First-principles data

crystal & symmetry & system & method & remark & result \\
\hline
interstitial B inside the layer in free-standing monolayer 1T-SnS2 & - & - & r²SCAN+rVV10 + SOC & such values missed their lab check & transition level above valence band (+2/+1) -0.21 eV; transition level below conduction band (+2/+1) 2.16 eV; transition level relative to the vacuum level (+2/+1) -7.32 eV \\
InGaZnO4 & P2/m & Sn on Ga's site next to Zn on Ga's site, Ga and Zn ordered in rows, charge +1, spin 1/2, about C1 symmetry, nucleus: In with 6 O at 2.15 to 2.23 Å, 4.64 Å from the atom with the most spin & DD-PBE0 on HSE06 geometries & the isotropic part lacks core polarization & isotropic ¹¹⁵In hyperfine coupling a -17.0 MHz; axial ¹¹⁵In hyperfine coupling b (A∥ = a + 2b) 0.44 MHz \\
ZrSiO$_4$ & I4$_1$/amd & lanthanum at the zirconium position next to fluorine at the oxygen position, in its lowest form at each charge & DD-r²SCAN & not checked against measurements & lowest principal value of the elastic dipole (positive if it expands the crystal) (charge 0) 23.2 eV; middle principal value of the elastic dipole (positive if it expands the crystal) (charge 0) 25.1 eV; highest principal value of the elastic dipole (positive if it expands the crystal) (charge 0) 28.4 eV \\
wurtzite AlN co-doped with Zn (8.33% of cation sites) and Hf (8.33% of cation sites) & - & (0001) film at +1% biaxial strain, one quasi-random Al40Zn4Hf4N48 cell, uniform polarization reversal through the layered hexagonal structure & r²SCAN+rVV10 & - & mean travel of the anions relative to the cations 1.100 Å; effective charge of an anion over its travel -3.00 e \\
isolated slab with 6 metal-atom layers built from bulk P21/c ZrO$_2$ in the (-111) orientation & - & bare, doped with 1 Nb for Zr and 1 N for O per 44 Å² cell, dopants in the outermost cation layer & r²SCAN+rVV10 & this method missed its lab check & segregation energy from the film's middle (negative if favorable) -0.445 eV per Nb \\
an O vacancy near the interface of SiO2 on relaxed Si0.25Ge0.75(001) & - & 0.3 Å into the amorphous SiO2 from interface 1, at a site bonded to 2 Si & TASK & one site in one model; shallow levels aren't counted & stable charge across the gap of Si0.25Ge0.75 0.00 e \\
amorphous multicomponent oxide with In, Ga and Zn cations in a mole ratio of 4:1:1 & - & O atom (bonded to 1 In, 1 Ga and 1 Zn; 3.03 Å from the defect) at an O vacancy holding one H (charge -1; as H on metal; the missing O was bonded to 2 In, 1 Ga and 1 Zn; nearest metals Zn at 2.0 Å, In at 2.2 Å, In at 2.3 Å, Ga at 2.5 Å and Ga at 3.3 Å) & LAK on r²SCAN geometries & such values missed their lab check; a learned potential made the glass; it may ionize in a larger cell; metals trap two of the electrons, and in HSE06 such forms are almost never as stable as charge +1 & quadrupole coupling C_Q of ¹⁷O 4.26 MHz \\
O vacancy near an interface of the HfO$_2$/SiO$_2$/Si(001) stack & - & 0.4 Å into the amorphous SiO2 from interface 3, the second interface of SiO2 with HfO2, at a site bonded to 2 Hf + 1 Si & DFT (r2SCAN) & one site in one model; not converged with the cell's size; the same calculation in HSE06 missed its lab check & effective correlation energy U (charge +1) -2.31 eV \\